{"compound": "LaIr2PdAl4", "space_group": "R-3m", "system": "(10-10)-oriented surface, 6.1 Å thin film", "method": "r2SCAN", "surface formation energy [J/m^2]": 1.6}
{"compound": "rock-salt cadmium(II) selenide", "system": "Ag_Cd center, substituted fraction x = 1/16", "method": "PBEsol", "energy of substitution [eV]": 1.2}
{"compound": "ZrTiSn", "space_group": "P4/nmm", "system": "Ta_Zr center, substituted fraction x = 1/8", "method": "OFR2", "DOS within ~0.4 eV of EF [states/eV per atom]": 0.910}
{"compound": "Y2IrNi", "space_group": "P2_1/m", "system": "(1 0 0)-oriented surface, 15.6 Å thin film", "method": "PBEsol", "mean nearest-neighbor separation [Å]": 2.691, "slab thickness between the outermost nuclei [Å]": 13.33, "minimum nearest-neighbour distance [Å]": 2.492}
{"compound": "FePbO3", "space_group": "R-3", "system": "isolated sheet, 1L", "method": "LDA", "remark": "doubtful", "vacuum work function [eV]": 3.7}
{"compound": "Zr2TiS2Se4", "space_group": "C2/m", "method": "r2SCAN+D3(BJ)", "density [g cm⁻³]": 4.801, "mean nearest-neighbor separation [Å]": 2.561, "average distance between Zr and its 6 nearest neighbours [Å]": 2.616}
{"compound": "Sc8BiSbTe6", "space_group": "Fmm2", "method": "HISS", "DOS within ~0.4 eV of EF [states/eV per atom]": 0.395}
{"compound": "scandium monotelluride", "space_group": "P6_3/mmc", "system": "Mn_Sc center, substituted fraction x = 1/16", "method": "PBEsol", "energy of substitution [eV]": 2.5}
{"compound": "ScGe", "space_group": "Pnma", "method": "r2SCAN", "lattice parameter along the a axis [Å]": 7.484, "lattice constant b [Å]": 3.750, "c [Å]": 5.427}
{"compound": "La14YAl", "space_group": "P4/mmm", "system": "neutral V_La center (site 4 of 5), pure-element reservoirs, 32-atom supercell", "method": "r2SCAN", "energy of formation [eV]": 1.4}
{"compound": "ZrTiI4", "space_group": "Cm", "system": "sheet, 3 layers", "method": "rVV10", "cleavage energy [J/m^2]": 0.3}
{"compound": "VRu2Ga", "space_group": "Fm-3m", "method": "r2SCAN+SOC", "DOS within ~0.4 eV of EF [states/eV per atom]": 0.223}